A neutral Hf vacancy in Hf3SnSe8 in P-3m1 (36-atom cell, from the pure elements) was studied in SevenNet-0 (machine-learned potential) (remark: doubtful: it includes the strain energy of another functional's geometry), where its E_form equals 5.62 eV. Within SevenNet-0 (machine-learned potential), a neutral O interstitial in ilmenite-type ZnTiO3 in R-3 (40-atom cell, from the pure elements) is found to have an E_form of 1.79 eV. Within DFT (r2SCAN), the neutral V_O defect (5-fold site) in Ba2CoO4 (barium cobalt oxide) in Pnma, orthorhombic (28-atom supercell, elemental reference states) (remark: not the ground state) is found to have an E_form of 2.44 eV. Within PBE+D3(BJ), the neutral As_Ga defect (site 2 of 2) in ordered In0.25Ga0.5Al0.25As in P3m1, trigonal (32-atom supercell, elemental reference states) (remark: doubtful: it includes the strain energy of another functional's geometry) is found to have an E_form of 1.89 eV. The neutral V_W defect in a sheet of WSSe (36-atom supercell, elemental reference states) was studied in DFT-PBEsol, where its E_form equals 6.21 eV. Within DFT-PBE, the neutral V_Si defect (site 2 of 3) in ordered Sn0.2Si0.3Ge0.5 in Cm, monoclinic (30-atom supercell, elemental reference states) (remark: doubtful) is found to have an E_form of 1.07 eV. The neutral V_Ge defect in Si2CGe in P3m1, trigonal (36-atom supercell, elemental reference states) was studied in DFT (LDA) (remark: doubtful: it includes the strain energy of another functional's geometry), where its E_form equals -0.84 eV. Within DFT-PBE, the neutral Mo_Cu defect (3-fold site) in Cu2SnMoS6 (copper tin molybdenum sulfide) in R3, rhombohedral (30-atom supercell, elemental reference states) is found to have an E_form of -0.49 eV.